Simulation summary

A surface O atom (bonded to 2 Al, and to C of the adsorbate; 0.3 Å above the adsorbate-free surface's top heavy atom) beside intact adsorbed hexafluoroacetylacetone (enol) on bare, unpassivated (0001) surface of the α polymorph of Al2O3 (θ = 0.73 nm⁻²) was studied in r2SCAN+rVV10 (remark: at best metastable, as a reacted form is lower; a bond of the surface opens), where its shortest bond length O-Al equals 1.86 Å, its longest bond length O-Al equals 1.97 Å and its bond length O-C (to the adsorbate) equals 1.46 Å.